Calculated properties

compound; symmetry; case; functional; remark; transition level above valence band (+2/0) [eV]; transition level below conduction band (+2/0) [eV]
CuGa2AsS2; I-4m2; Nd on Cu's site; r2SCAN with HSE06 band edges; "further charges may be stable; 4f levels left out"; 1.03; 0.13